Calculated properties

Within transition-state theory on r2SCAN+rVV10, one H2O molecule in amorphous SiO2 of ordinary density, built by bond switching (at one cell's bottleneck, in a ring of 8 Si and 8 O atoms, centred 1.98 Å from the nearest atom of the undisturbed glass, closest contact H to O 1.60 Å) (remark: not checked against measurements; the glass is a bond-switching model; uncertain by an order of magnitude or more; a real film may be far more permeable) is found to have a log10 of the permeability in mol/(m s Pa) (that cell's, dilute gas, 200 °C) of -21.6, a log10 of the permeability in mol/(m s Pa) (that cell's, dilute gas, 400 °C) of -19.8 and a log10 of the permeability in mol/(m s Pa) (that cell's, dilute gas, 900 °C) of -17.9.

One Ne atom in hydrogen-free silicon oxycarbide glass with 9 atomic percent carbon (simulated as Si42C10O64) (at one cell's bottleneck, in a ring of 9 Si and 9 O atoms, centred 2.44 Å from the nearest atom of the undisturbed glass, closest contact Ne to O 2.49 Å) was studied in transition-state theory on r2SCAN+rVV10 (remark: not checked against measurements; the glass is a bond-switching model; uncertain by an order of magnitude or more; a real film may be far more permeable), where its log10 of the permeability in mol/(m s Pa) (that cell's, dilute gas, 25 °C) equals -14.5, its log10 of the permeability in mol/(m s Pa) (that cell's, dilute gas, 200 °C) equals -14.2, its log10 of the permeability in mol/(m s Pa) (that cell's, dilute gas, 400 °C) equals -14.0 and its log10 of the permeability in mol/(m s Pa) (that cell's, dilute gas, 900 °C) equals -13.7.